Computed values

At the r2SCAN + Boltzmann transport with a constant mean free path level, CaPtSi in P2₁3 (r2SCAN structure) (remark: not checked against measurements) shows a three-axis average of the transverse orbital MR at a field-mean free path product of 100 T nm of 0.86 %, a three-axis average of the transverse orbital MR at a field-mean free path product of 1000 T nm of 39 %, an orbital magnetoresistance with field parallel to current (average of three axes, B times mean free path = 100 T nm) of 0.38 % and an orbital magnetoresistance with field parallel to current (average of three axes, B times mean free path = 1000 T nm) of 7.6 %.
At the harmonic transition-state theory on optB88-vdW//rev-vdW-DF2 level, the MoCl₄ + SiCl₃ → MoCl₃ + SiCl₄ reaction with all species adsorbed on the Si-terminated (112) surface of the tetragonal phase of MoSi₂ (remark: the same calculation in rev-vdW-DF2 missed its lab check on barriers; the surface itself rearranges; only an estimate, as no saddle converged) shows a 200 °C forward rate constant per site at unit coverages, log10(k/s⁻¹) of -0.4, a 300 °C forward rate constant per site at unit coverages, log10(k/s⁻¹) of 1.8, a 400 °C forward rate constant per site at unit coverages, log10(k/s⁻¹) of 3.3 and a base-10 logarithm of the per-site reverse rate constant in s⁻¹ at 300 °C and unit coverages of -2.7.
According to RPBE on r2SCAN geometries, the recoil ejection of F from the surface of SiO₂ in the α-cristobalite phase with 4.9 F atoms per nm² on its (101) facet (kick along the outward normal to the F atom, which has 1 F-Si bond to the surface and is outermost, 1.63 nm² cell at 0 K) (remark: not checked against measurements) has an energy to remove a neutral F atom to infinity without relaxation of 6.74 eV.
At the rev-vdW-DF2 level, CH₃N(CH₂)CH₂CH₂N(CH₃)CH₃ adsorbed on the Al/Ni-terminated NiAl(110) surface shows a net atoms-in-molecules (AIM) charge of the adsorbate of -0.56 e, a ΔWF on adsorption, 0.94 nm² per adsorbate of -1.77 eV and a wavenumber of the stiffest harmonic adsorbate mode of 3034 cm-1.
At the DFT (r2SCAN) level, migration of the Sn interstitial in hexagonal lanthanum(III) oxide (path: the lowest for long-range travel within one plane, charge 0) (remark: not checked against measurements) shows an activation energy for migration under hydrostatic strain, volume change -1.5% of 0.691 eV, an activation energy for migration under hydrostatic strain, volume change +1.5% of 0.644 eV, a diffusion barrier at -2% equibiaxial strain in the (001) plane of 0.500 eV, a diffusion barrier at +2% equibiaxial strain in the (001) plane of 0.821 eV, a lowest migration barrier over all orientations with uniaxial stress along [100] giving -1% strain of 0.570 eV and a lowest migration barrier over all orientations with uniaxial stress along [100] giving +1% strain of 0.649 eV.
According to rev-vdW-DF2, Mo(CO)₂(NO)* → Mo(CO)(NO)* + CO* on Mo(110) (remark: the barrier may be far too high, as the path may not begin at the reactant's lowest pose) has a length of the breaking Mo-C bond in the transition state of 3.09 angstrom, an absolute value of the transition-state imaginary frequency, frozen slab of 56 cm-1, a total net Bader charge of the adsorbed species in the TS geometry of -2.48 e and a ΔE_ZPE‡ for the forward reaction of 0.01 eV.
At the RPBE ΔSCF on r2SCAN+rVV10 geometries level, a surface Ti atom (bonded to H and 8 Si, and to C and Al of the adsorbate; 0.1 Å above the adsorbate-free surface's top heavy atom) beside intact adsorbed AlEt3 on pristine C54 TiSi₂(001) (coverage 0.64 per nm²) (remark: its lab check passed, but had no case like this; the thin slab distorts; the surface is metastable, as it has a lower form; its calibration, in a metal, may not carry over) shows an EB(Ti 2p3/2) (EF = 0, calibrated to one experimental line) of 454.05 eV.
At the r2SCAN on r2SCAN+rVV10 geometries level, the adsorbed product of the step Mo(CO)6 → Mo(CO)5* + CO* on bare Pt(111) (coverage 0.94 per nm²) (remark: the program warned about the relaxation's electronic state; the product may have lower forms) shows a work function Φ of the adsorbate/substrate system of 5.98 eV.